DFT results

At the harmonic transition-state theory on r²SCAN+rVV10//rev-vdW-DF2 level, the dissociation of adsorbed SiF2 into adsorbed SiF and F on Si-precovered Mo(110) (14.3 Si atoms per nm²) (1.12 nm² cell) (remark: the same calculation in rev-vdW-DF2 missed its lab check on clean surfaces' barriers; the saddle has no imaginary mode on a rigid slab) shows a log10 of the forward rate constant in s⁻¹ (200 °C) of 4.4, a log10 of the forward rate constant in s⁻¹ (300 °C) of 5.8, a log10 of the forward rate constant in s⁻¹ (400 °C) of 6.8, a log10 of the backward rate constant in s⁻¹ (300 °C, per site at unit coverages) of 5.6 and a log10 of the reaction probability per collision from the gas (300 °C) of 0.0.
According to harmonic transition-state theory on optB88-vdW//rev-vdW-DF2, the reaction Ru(chd)(CO)3* → Ru(chd)(CO)2* + CO* on Ru(0001) precovered with 7.5 O per nm² (1.59 nm² cell, chd: 1,3-cyclohexadiene) (remark: the same calculation in rev-vdW-DF2 missed its lab check on clean surfaces' barriers; may be too fast, as any rise to the separated fragments isn't counted) has a log10 of the forward rate constant in s⁻¹ (200 °C) of 8.7, a log10 of the forward rate constant in s⁻¹ (300 °C) of 9.5, a log10 of the forward rate constant in s⁻¹ (400 °C) of 10.0 and a log10 of the reaction probability per collision from the gas (300 °C, if the layer doesn't block it) of 0.0.